At the r²SCAN+rVV10 with HSE06 band edges level, a Si3N4(10-10) [P6_3/m]/Sn2S3(001) [Pnma] stack shows a valence band step from Sn2S3 to Si3N4 of -1.96 eV and a conduction band step from Sn2S3 to Si3N4 of 2.61 eV. According to r²SCAN+rVV10 with HSE06 band edges, P4/mmm MnGa(101) on C2/c CaGa4O7(100) (remark: this method failed a lab check: a barrier's change between two metals on one substrate) has a φ_Bn of 1.44 eV and a φ_Bp of 3.05 eV.